Calculated properties

crystal	system	method	conduction band minimum below the vacuum level [eV]
MoSe2	sheet	HSE06@PBE	3.5